| Crystal | Symmetry | Case | Theory | Shortest Gd–S separation, defect charge +1 [Å] | Displacement of Gd from the lattice site in charge state +1 [Å] |
|---|---|---|---|---|---|
| ordered GeSe0.75S0.25 | P-1 | gadolinium dopant on a germanium site, ordered alloy, Wyckoff position 2i with 1 S and 2 Se neighbors at an average distance of 2.53 Å | DD-RSH-CAM | 2.79 | 0.51 |